Simulation summary

a free-standing (101) film of 7 cation layers cut from polar orthorhombic (Pca21) HfO2, polar axis c, bare
functional: r2SCAN+rVV10
remark: not checked against measurements; includes the effect of the field from its faces' net charge; it may have no barrier to the lower form; only metastable
surface excess energy per unit area relative to the parent crystal, averaged over both sides: 2.335 J m-2
E_rel (reference: bulk monoclinic P21/c): 802.4 meV per cation
energy relative to the most stable structure found for this film: 8 meV per cation